DFT results

tin antimonide (#119) | optB88-vdW | density of electronic states g(E) within roughly 0.2 eV on either side of the Fermi level 0.549 states/eV per atom
2H-TaS2 (P63/mmc), sheet, 4 layers | r²SCAN | density of electronic states g(E) within roughly 0.2 eV on either side of the Fermi level 0.721 states/eV per atom
W2MoGeSi5(010) surface (#8), film thickness 4.6 Å | r²SCAN | density of electronic states g(E) within roughly 0.2 eV on either side of the Fermi level 0.509 states/eV per atom
TaNbN2 (P-6m2), (11-20) surface, 8.9 Å film | GGA-PBEsol | density of electronic states g(E) within roughly 0.2 eV on either side of the Fermi level 0.376 states/eV per atom